First-principles data

r²SCAN+rVV10 predicts that AlTaWO₇ (space group Cc, No. 9) has a V/N of 11 Å³/atom.
r2SCAN gives NbOF (space group P-1, No. 2) a formation energy from the elements of -2.8 eV atom⁻¹.
r²SCAN+rVV10 gives SbB₂CO₆ (space group P1, No. 1) a net magnetization of 0.0 Bohr magnetons per atom.
the learned potential PET-MAD, at its own relaxed structure and not DFT's gives Pd₆Ir₂S₉ (space group R-3c, No. 167) an equilibrium volume predicted by a machine-learned interatomic potential of 18.73 Å³/atom, a MLIP formation energy (MLIP-relaxed structures) of -0.394 eV atom⁻¹ and a machine-learned force field energy above the hull of competing phases at MLFF-optimised geometries of 93 meV per atom.
r2SCAN predicts that TaNb₃N₄ (space group P-6, No. 174) has a net magnetization of 0.0 Bohr magnetons per atom.
r²SCAN+U predicts that GaAlO3 (space group R-3) (no spin) has a D_calc of 5.30 g/cm^3.
diffusion Monte Carlo on cohesion (with LDA's fixed nodes) gives NaSbF6 (space group R-3) a DMC cohesive energy of 3.95 eV atom⁻¹.
the RPA on formation and cohesion (on r²SCAN's orbitals) predicts that Ti₆Pt₂CN (space group R-3, No. 148) (remark: from hcp Ti) has an E_f (RPA) of -1.05 eV atom⁻¹.